Simulation summary

HSE06 gives Sc₄AsSe₄ (space group C2/m) (lattice fixed to that of Sc₄AsTe₄) a density of states within about 0.2 eV of the Fermi energy of 0.312 states/eV per atom.
MACE-MPA-0 (machine-learned potential) gives PtCoNi6 (space group Pmm2) (remark: without LO-TO splitting) a maximum zone-center phonon frequency (no LO-TO splitting) of 266 cm⁻¹.
PET-OMat-S (machine-learned potential) predicts that Ca4MgIn3 (space group R-3m) has a formation energy of -0.40 eV/atom.
rVV10 predicts that YPd (space group Pnma) has a formation energy of -0.91 eV/atom. Measurements on YPd (phase not stated) find a formation enthalpy of -190 kJ/mol (298 K, high temperature calorimetry).
r²SCAN predicts that Ca₃Ag₄In₂ (space group C2/m) (uniaxial strain ∥ [100]: +2.4%) has a cell volume per atom of 24.8 Å³ per atom.
rev-vdW-DF2 predicts that ZnAs₂F₁₂ (space group P-1) (at a pressure of 1.5 GPa) has a cell volume per atom of 11.9 Å³ per atom.
PET-OMat-S (machine-learned potential) predicts that MnAgGa₂Te₄ (space group I-42m) has an arithmetic mean of the Voigt and Reuss shear moduli of 11.17 GPa, a polycrystalline Young's modulus (Hill) of 30.28 GPa, an elastic stiffness constant C11 of 47.28 GPa, an elastic stiffness constant C12 of 26.60 GPa, an elastic stiffness constant C13 of 30.80 GPa and an elastic stiffness constant C33 of 44.20 GPa.
HSE06 gives D03-ordered triiron aluminide (-3.6% strain along the [111] axis, no transverse cell relaxation) (remark: doubtful: the cells may be in different spin or electronic states, so their differences needn't come from the stated change) a density of states within about 0.2 eV of the Fermi energy of 0.397 states/eV per atom, a near-EF spin polarization of -39.42 %, a maximum local spin moment of 2.938 μ_B, a strain-induced change in total energy of 3.932 meV per atom and an axial stress under uniaxial loading (tensile positive) of -6.122 GPa. As measured, unstrained Fe3Al (D03, Fm-3m) has an ordered moment of 1.46 μB (for Fe, 298 K, A site, neutron diffraction).
PET-MAD-S 1.6 (machine-learned potential) predicts that Mg₃Cd₂HgTe₆ (space group Cm) (uniaxial strain ∥ [100]: +1.5%) has a cell volume per atom of 34.7 Å³ per atom.
r2SCAN+D3(BJ) gives NbPt3S8 (space group P-3m1) a cell volume per atom of 19.0 Å³ per atom.
MACE-MPA-0 (machine-learned potential) predicts that Ti₂TaOs (space group P4/mmm) has an arithmetic mean of the Voigt and Reuss shear moduli of 71.23 GPa, a polycrystalline Young's modulus (Hill) of 189.7 GPa, an elastic stiffness constant C11 of 284.8 GPa, an elastic stiffness constant C12 of 139.5 GPa, an elastic stiffness constant C13 of 136.5 GPa and an elastic stiffness constant C33 of 291.7 GPa.
WC predicts that NaLi₂CrF₆ (space group R-3) has a formation energy of -3.02 eV/atom.
PBEsol gives CaCoNiGe₂ (space group I-4m2) ((001)-plane biaxial strain: -3%) a cell volume per atom of 15.5 Å³ per atom.
r²SCAN gives SrNi2Ga5 (space group Immm) a bulk modulus of 80 GPa.
LDA gives ordered InBr₀.₈I₀.₂ (space group C2/m) a theoretical minimum direct band gap of 1.109 eV.
LDA gives VPt₄S₆Se₄ (space group P3m1) a net magnetization of 0.08 μ_B/atom.
HSE06 gives Ir₃Mg₄ (space group R-3m) (remark: doubtful: it relaxed to a cell whose proportions differ from the given one's by over 8%) a lowest q = 0 optical phonon frequency ν_opt (minus sign if imaginary) of 71.36 cm⁻¹.
r²SCAN gives Fe₃Zn (space group Fm-3m) a formation energy of 0.04 eV/atom.
SCAN0 predicts that BaNiCl₆ (space group R-3m) has a theoretical energy band gap of 1.98 eV.
PBEsol predicts that K₄HClBr₂ (space group P2/m) has an elastic Debye temperature θD of 201.7 K.
HSE06 predicts that Li₂SiTe₃ (space group Imm2) has a formation energy of -0.62 eV/atom.
PBEsol predicts that V₂Si (space group I4/mmm) has a formation energy of -0.49 eV/atom.
r²SCAN gives Sr4Zn (space group I4/mmm) (-1.2% biaxial strain in the (100) plane) a theoretical energy band gap of 0.00 eV.
MACE-MPA-0 (machine-learned potential) predicts that AgPSe (space group Pnma) ((001)-plane biaxial strain: +1.6%) has a strain-induced change in total energy of 1.657 meV per atom and an average in-plane normal stress (+ tensile, − compressive) of 0.706 GPa.